Computed values

monoclinic Cd1 Np3 Rb2 S8 [Cm, #8] was studied in r2SCAN+rVV10, where its electrons per atom (filled shells, Rb 4p) equals 6.0, its band centre from the valence band top (filled shells, Rb 4p) equals -10.55 eV, its electrons per atom (filled shells, Cd 4d) equals 10, its band centre from the valence band top (filled shells, Cd 4d) equals -7.93 eV, its electrons per atom (filled shells, Np 6d) equals 2.3 and its electrons per atom (filled shells, Np 5f) equals 3.9.

trigonal Ge1 O6 Sr1 Te1 [P-31c, #163] was studied in r2SCAN, where its field gradient Vzz (Sr) equals -5.90 ×10²¹ V/m², its field gradient's asymmetry (Sr) equals 0.00, its quadrupole coupling size (Sr) equals 43.5 MHz, its highest NQR line (Sr) equals 7.26 MHz, its field gradient Vzz (Ge) equals 1.16 ×10²¹ V/m² and its field gradient's asymmetry (Ge) equals 0.00.

Within GW (G0W0 from r2SCAN), orthorhombic As3 In5 S3 [Pmm2, #25] is found to have a calculated least direct gap of 1.16 eV, a quasiparticle weight at valence top of 0.76, a quasiparticle weight at conduction bottom of 0.77, a calculated band gap with spin-orbit coupling of 1.14 eV and a calculated least direct gap with spin-orbit coupling of 1.14 eV.

Within HSE06, Tl2FeF5 [P4/mmm] is found to have a calculated band gap of 4.1 eV.

Within r2SCAN, monoclinic Al6 Pd2 Zn1 [C2/m, #12] is found to have an absorption of a small sphere in water (400 to 700 nm) of 12 μm²/μm³ and an absorption of a small sphere in water (700 to 1350 nm) of 2.3 μm²/μm³.

orthorhombic C1 Se1 Ti3 [Cmcm, #63] was studied in r2SCAN, where its mean Bader charge (Ti) equals 1.26 e, its mean Bader charge (C) equals -2.17 e and its mean Bader charge (Se) equals -1.60 e.

Ag4SbTe2 [C2] was studied in r2SCAN+rVV10, where its states at Fermi level with spin-orbit coupling equals 0.28 per eV per atom.

Within r2SCAN, tetragonal Cu2 In1 Sr5 [I4/mcm, #140] is found to have a permittivity at 633 nm (ε1) of -6.8 and a permittivity at 633 nm (ε2) of 11.

Within r2SCAN+U, monoclinic As1 Cs1 F6 Ni1 [C2, #5] is found to have a field gradient Vzz (Cs) of -8.41 ×10²¹ V/m², a field gradient's asymmetry (Cs) of 0.11, a quadrupole coupling size (Cs) of 0.698 MHz, a highest NQR line (Cs) of 0.149 MHz, a field gradient Vzz (Ni) of -8.45 ×10²¹ V/m² and a field gradient's asymmetry (Ni) of 0.08.

BaIn2Te4 [I422] was studied in r2SCAN+rVV10, where its bulk over shear modulus equals 1.61, its longitudinal sound speed equals 2.87 km/s, its transverse sound speed equals 1.67 km/s, its mean sound speed equals 1.85 km/s, its Debye temperature equals 165 K and its minimum lattice thermal conductivity equals 0.31 W/(m K).

cubic Cu1 In1 La1 Mg1 [F-43m, #216] was studied in r2SCAN, where its mean Bader charge (La) equals 1.22 e, its mean Bader charge (Mg) equals 1.43 e, its mean Bader charge (Cu) equals -1.10 e and its mean Bader charge (In) equals -1.55 e.

trigonal Ca1 Li1 O4 P1 [P31c, #159] was studied in r2SCAN shifted to the HSE06 gap, where its refractive index at 589 nm (across c) equals 1.64 and its refractive index at 589 nm (along c) equals 1.63.

Within r2SCAN, tetragonal Ca1 Mg2 Pt2 [I4/mmm, #139] is found to have an absorption of a small sphere in water (400 to 700 nm) of 19 μm²/μm³ and an absorption of a small sphere in water (700 to 1350 nm) of 7.6 μm²/μm³.

Within r2SCAN, rhombohedral La2 Ni7 [R-3m, #166] is found to have a nearest neighbours (Ni–Ni) of 2.44 Å and a nearest neighbours (La–Ni) of 2.86 Å.

LiSrEuPoO6 [Pc] was studied in r2SCAN, where its formation energy equals -2.1 eV per atom.

tetragonal Al1 Ni1 Pt2 [P4/mmm, #123] was studied in r2SCAN, where its electrons per atom (filled shells, Pt 5d) equals 9.0, its band centre from the Fermi level (filled shells, Pt 5d) equals -3.88 eV, its electrons per atom (filled shells, Ni 3d) equals 8.8, its band centre from the Fermi level (filled shells, Ni 3d) equals -1.74 eV, its electrons per atom (filled shells, Al 3p) equals 2.2 and its band centre from the Fermi level (filled shells, Al 3p) equals -4.92 eV.

tetragonal In4 La9 [I4/m, #87] was studied in r2SCAN (remark: metallic, and in good metals electrons carry most of the heat), where its bulk over shear modulus equals 2.65, its longitudinal sound speed equals 2.94 km/s, its transverse sound speed equals 1.47 km/s, its mean sound speed equals 1.65 km/s, its Debye temperature equals 152 K and its minimum lattice thermal conductivity equals 0.31 W/(m K).

Within r2SCAN, tetragonal Hg1 Mg2 S4 Zn1 [I-42m, #121] is found to have a distance to the next valence band of 0.00 eV.

tetragonal Co1 La1 Rh1 Si2 [I-4m2, #119] was studied in r2SCAN, where its nearest neighbours (Co–Si) equals 2.36 Å, its nearest neighbours (Rh–Si) equals 2.36 Å and its nearest neighbours (La–Si) equals 3.22 Å.

Within r2SCAN, rhombohedral Be2 Cs1 Cu1 F8 [R-3, #148] is found to have a magnetisation of 0.14 T.

monoclinic Ce5 N6 Sm1 [C2/m, #12] was studied in r2SCAN (remark: 4f levels left out), where its calculated band gap equals 0.0 eV.

Within r2SCAN+rVV10, CsInI4 [P21/c] is found to have a formation energy of -1.1 eV per atom.

Within r2SCAN shifted to the HSE06 gap, monoclinic Au1 O4 P1 [C2/c, #15] is found to have a refractive index at 589 nm (along b) of 1.86, a refractive index at 589 nm (at 45° from a) of 1.99 and a refractive index at 589 nm (at 37° from c) of 2.13.

Within HSE06, rhombohedral O6 Ra2 Re1 Sr1 [R-3, #148] is found to have a calculated least direct gap of 1.29 eV.